formula & case & theory & remark & net growth per cycle (GPC) of Si at 100 °C [atoms/nm²] & net growth per cycle (GPC) of Ti at 100 °C [atoms/nm²] \\
\hline
thermal ALD of TiSi on Si-terminated TiSi(210) (axes b < c < a) from Ti(N(CH3)2)4, then SiH3N(CH3)2 & doses: 10 Pa for 2 s then 100 Pa for 10 s, with 5 s purges & a mean-field microkinetic model on r2SCAN+rVV10//rev-vdW-DF2 (worse than guessing on published processes) & this model missed its lab check; growth from the precursor alone may be false; the model has no sink for the precursor's carbon, so any that stays limits growth; saturation is unsure, as dense layers rebuild the surface; no growth of TiSi, with solid SiC favoured; that may be false, as this functional puts deposition too far uphill & 0.00 & 0.00 \\